Calculated properties

- FePt2Zn (space group P4/mmm): HSE D(E) averaged from about 0.2 eV below to about 0.2 eV above EF 0.280 states/eV per atom, DOS spin polarization near EF -32.04 %, maximum local spin moment 3.520 Bohr magnetons
- SbScSe, slab model of the (110) surface, about 11 Å thick (on the ordered crystal's own axes), with Al for the outermost Sc: r²SCAN D(E) averaged from about 0.2 eV below to about 0.2 eV above EF 0.477 states/eV per atom
- La4CoTe2 (space group I4/mmm), (100) surface, 12.1 Å film: WC D(E) averaged from about 0.2 eV below to about 0.2 eV above EF 1.055 states/eV per atom
- Ti5In, (010) film, about 12 Å thick, with Nb for the outermost Ti: LDA (VWN) D(E) averaged from about 0.2 eV below to about 0.2 eV above EF 1.444 states/eV per atom